Simulation summary

MgIn$_{2}$Se$_{4}$ (R$\bar{3}$m) | HSE06 | theoretical band gap 1.3 eV
CsKCdSiTe$_{4}$ (C2/c) | HSE06 | theoretical band gap 1.7 eV
Ag$_{3}$BO$_{3}$ (R$\bar{3}$c) | HSE06 | theoretical band gap 2.3 eV
AgIn$_{3}$Sb$_{2}$Te$_{2}$ (P$\bar{4}$m2) | HSEsol | theoretical band gap 0.4 eV